[BEEF-vdW] Zr3As (I-4): mean density of states in a window of roughly ±0.4 eV centred on E_F = 0.869 states/eV per atom
[BEEF-vdW] La4IrO7 (C2/m): mean density of states in a window of roughly ±0.4 eV centred on E_F = 0.244 states/eV per atom
[DFT-PBEsol] Y5ScNi2Zn4 (C2/m), +2% isotropic strain within the (001) plane: mean density of states in a window of roughly ±0.4 eV centred on E_F = 0.724 states/eV per atom, strain energy per atom = 6.523 meV/atom, mean in-plane stress σ_∥ (positive = tensile) = 2.604 GPa
[rVV10] Zr4Ti4CuAg3 (I4mm): mean density of states in a window of roughly ±0.4 eV centred on E_F = 0.981 states/eV per atom